DFT results

CsGaTe2 in I-42d
functional: r²SCAN+rVV10
bulk modulus K: 22 GPa

NaCa12Sn4SbTe18 in Cm
functional: hybrid DFT (HSE06)
theoretical bandgap: 0.76 eV